[DFT-r2SCAN] TlAcSe₂ (I4₁/amd): density = 7.26 g/cm³, energy above competing phases = 34 meV/atom, cohesive energy = 4.30 eV/atom
[rev-vdW-DF2] Hf₅SbTe₄ (Amm2): formation energy = -0.64 eV/atom
[HSE06 with spin-orbit coupling] 4H-lead iodide: Rashba coefficient of the valence edge in HSE06 = 0.08 eV Å, overall share of the conduction edge's spins on one axis in HSE06 = 50 %, excess of the least direct gap over the band gap with spin-orbit coupling in HSE06 = 0.00 eV, overall share of the valence edge's spins on one axis in HSE06 = 50 %, valley splitting of the valence edge in HSE06 = 0.000 meV
[DFT-r2SCAN] LaSiH (Cmcm): phonon-limited resistivity at 300 K along the best direction in r2SCAN = 24.27 μΩ cm, ratio of the highest to the lowest resistivity by direction in r2SCAN = 1.96, phonon-limited resistivity at 77 K by Ziman's formula in r2SCAN = 4.19 μΩ cm, rise of the phonon-limited resistivity with temperature at 300 K = 0.42 % per K, Drude lifetime of the electrons at 300 K in r2SCAN = 20.3 fs, plasma energy in r2SCAN = 2.65 eV
[DFT-r2SCAN] Ti2Fe3Sb2 (R3m): volume = 15.2 Å³/atom
[r2SCAN+rVV10] InGaI2 (Amm2) (remark: without LO-TO splitting): highest zone-center phonon = 105 cm-1
[r2SCAN+rVV10] CaZrB2O6 (C2/m): formation energy = -3.19 eV/atom
[DFT-r2SCAN] Ta₃Be₂ (P4/mbm): density = 13.24 g/cm³, energy above competing phases = -4 meV/atom, cohesive energy = 6.50 eV/atom, states at Fermi level = 0.69 per eV per atom [experiment: density 13.27 g/cm³ (X-ray density)]
[a learned potential, quasi-harmonic to first order, on a structure that the potential relaxed and DFT didn't] TbNi2P2 (I4/mmm): mean linear thermal expansion at 300 K by a learned potential = 12.0 10⁻⁶/K, mean linear thermal expansion from 300 to 1000 K by a learned potential = 12.9 10⁻⁶/K, mean Grüneisen parameter at 300 K by a learned potential = 2.09, thermal pressure coefficient at 300 K by a learned potential = 5.59 MPa/K, thermal expansion along a at 300 K by a learned potential = 13.3 10⁻⁶/K, thermal expansion along b at 300 K by a learned potential = 13.3 10⁻⁶/K
[r2SCAN+rVV10] LiGeSiAs3 (Cc): density = 4.21 g/cm³, energy above competing phases = 41 meV/atom, cohesive energy = 3.51 eV/atom
[r2SCAN, of the electrons alone] LiTlCdO3 (Imm2): refractive index = 2.431, birefringence = 0.147
[DFT-r2SCAN] ZnPdPt₂O₆ (Cmmm): density = 9.80 g/cm³, energy above competing phases = -38 meV/atom, cohesive energy = 4.26 eV/atom